bare TiN(100), reaction GaMe3 → C3H8Ga* + H* (by C-H scission, with the H going to the surface's N; GaMe3 = trimethylgallium), 1.16 nm² cell / r²SCAN+rVV10 / r(H–N) for the bond formed, product structure 1.06 Å